Calculated properties

| formula | symmetry | case | method | remark | substitution energy [eV] |
|---|---|---|---|---|---|
| MoSeTe | P-3m1, no. 164 | substitutional bromine impurity at the tellurium site, under +1.2% of biaxial strain in the (0001) plane (on the ordered crystal's own axes), 1 in 8 | MACE-MPA-0 (machine-learned potential) | doubtful: it includes the strain energy of another functional's geometry | 0.12 |
| Sc3InN4 | R-3m, no. 166 | substitutional sulfur impurity at the nitrogen site (next to 3 In and 3 Sc), 1 in 16 | DFT (LDA) | doubtful: it includes the strain energy of another functional's geometry | 1.71 |
| CaCoAuAl9 | P-6m2, no. 187 | substitutional silicon impurity at the aluminum site (10-fold site), 1 in 18 | DFT-PBE | doubtful: it includes the strain energy of another functional's geometry | 0.75 |
| SnSi3 | P1 | B substituting for Si (site 9 of 9), 1 in 18 | SevenNet-0 (machine-learned potential) | - | 0.42 |
| SnPtSe4 | Imma, no. 74 | substitutional indium impurity at the platinum site, 1 in 4 | MACE-MPA-0 (machine-learned potential) | - | -0.08 |
| TaSi3C2Ge2 | Cm, no. 8 | substitutional antimony impurity at the silicon site (site 1 of 3), 1 in 9 | MACE-MPA-0 (machine-learned potential) | - | 1.91 |
| cinnabar CdTe | P3121, no. 152 | substitutional antimony impurity at the tellurium site, 1 in 12 | PET-OMat-S (machine-learned potential) | - | 1.14 |
| MnP-type CoP | - | substitutional copper impurity at the cobalt site, 1 in 16 | DFT (LDA) | doubtful: it includes the strain energy of another functional's geometry | 2.19 |
| SrCd2As2 | P-3m1, no. 164 | substitutional scandium impurity at the strontium site, under +1.2% of biaxial strain in the (0001) plane (on the ordered crystal's own axes), 1 in 6 | MACE-MPA-0 (machine-learned potential) | - | 1.34 |
| HfZrSeTe3 | P3m1, no. 156 | substitutional arsenic impurity at the tellurium site (site 2 of 6), 1 in 18 | DFT (LDA) | doubtful: it includes the strain energy of another functional's geometry | 0.77 |
| Sc5AlN6 | C2/m, no. 12 | substitutional manganese impurity at the scandium site (site 1 of 3), 1 in 15 | DFT (LDA) | doubtful | 3.82 |
| Al5BN4P2 | P3m1, no. 156 | substitutional sulfur impurity at the phosphorus site (3-fold site), 1 in 8 | DFT (r2SCAN) | doubtful: it includes the strain energy of another functional's geometry | 1.16 |
| NbWGeSi3 | Pm | Ga substituting for Si (next to 4 Ge, 3 Nb, 1 Si and 2 W), 1 in 12 | DFT-PBEsol | - | 0.70 |
| cubic SrF2 | - | substitutional oxygen impurity at the fluorine site, 1 in 16 | DFT-PBEsol | - | 4.58 |
| Ti3VO8 | Cmmm, no. 65 | substitutional scandium impurity at the titanium site (site 1 of 2), 1 in 6 | vdW-DF-cx | doubtful: it includes the strain energy of another functional's geometry | -0.56 |
| Sn3S4Se2 | P-3m1, no. 164 | substitutional niobium impurity at the tin site (next to 6 S), 1 in 12 | PET-OMAD-S+D3(BJ) (machine-learned potential) | - | -1.15 |